{"formula": "interstitial O atom near the interface of a Si2N2O layer on Si(001)", "case": "d = 1.8 Å into Si from interface 2, 2-fold Si coordination for q = 0, 2-fold for q = -2", "xc": "HISS", "remark": "one site in one model; one charge is only metastable; the same calculation in HSE06 missed its lab check", "trap energy ET − EV for the 0/-1 transition, referenced to the Si valence band [eV]": 4.37, "trap energy ET − EV for the 0/-2 transition, referenced to the Si valence band [eV]": 2.64}
{"formula": "near-interfacial nitrogen vacancy in the Si3N4/Si(001) system", "case": "a-Si3N4 side of interface 1, d = 0.3 Å", "xc": "r²SCAN", "remark": "one site in one model; one charge is only metastable; the defect moves or rebonds away from this site; the carrier is trapped on other atoms nearby; the same calculation in HSE06 missed its lab check", "trap energy ET − EV for the +1/0 transition, referenced to the Si valence band [eV]": 3.69}
{"formula": "interstitial H atom near the interface of a SiO2 layer on Si(110)", "case": "d = 0.3 Å into Si from interface 1, 1-fold Si coordination for q = +1, 1-fold for q = -1", "xc": "HISS", "remark": "one site in one model; a metastable level in HSE06; its rebonding leaves an atom further out short of a bond; the same calculation in HSE06 missed its lab check", "trap energy ET − EV for the 0/-1 transition, referenced to the Si valence band [eV]": 0.91}
{"formula": "near-interfacial oxygen vacancy in the Al2O3/Si(001) system", "case": "1.0 Å into a-Al2O3 from interface 2 (lower Si(001)/a-Al2O3 interface), site bonded to 2 Al and 1 Si", "xc": "HISS", "remark": "one site in one model; one charge is only metastable; a nearby site is lower; a lower state of another sort isn't counted; the same calculation in HSE06 missed its lab check", "trap energy ET − EV for the +1/0 transition, referenced to the Si valence band [eV]": -0.60}
{"formula": "interstitial O near the interfaces of HfO2 on an interfacial SiO2 layer on Si(110)", "case": "1.6 Å into the amorphous HfO2 from interface 3, the second interface of SiO2 with HfO2, bonded to 2 Hf + 1 O at charge 0, bonded to 3 Hf at charge -2", "xc": "HISS", "remark": "one site in one model; a metastable level in HSE06; its depth differs with its charge; the same calculation in HSE06 missed its lab check", "trap energy ET − EV for the 0/-1 transition, referenced to the Si valence band [eV]": 0.12}
{"formula": "interstitial O near the interface of HfO2 on Si(001)", "case": "0.6 Å into the Si from interface 1, the upper (001) face of Si against HfO2, bonded to 2 Si at charge 0, bonded to 1 Hf + 1 Si at charge -2", "xc": "r²SCAN", "remark": "one site in one model; one charge is only metastable; not converged with the cell's size; its depth differs with its charge; the same calculation in HSE06 missed its lab check", "trap energy ET − EV for the 0/-2 transition, referenced to the Si valence band [eV]": 1.88}
{"formula": "interstitial H atom near the interface of a Si4O5N2 layer on Si(001)", "case": "Δz = 1.3 Å into Si from interface 1, 1 N bonded in the +1 state, 1 Si in the -1 state", "xc": "TASK", "remark": "one site in one model; its depth differs with its charge; the same calculation in HSE06 missed its lab check", "trap energy ET − EV for the +1/-1 transition, referenced to the Si valence band [eV]": 0.68}
{"formula": "an O vacancy near the interface of ZrO2/SiO2 on Si(001)", "case": "0.1 Å into the amorphous SiO2 from interface 3, the second interface of SiO2 with ZrO2, at a site bonded to 3 Zr", "xc": "HISS", "remark": "one site in one model; the same calculation in HSE06 missed its lab check", "trap energy ET − EV for the +1/0 transition, referenced to the Si valence band [eV]": 0.60}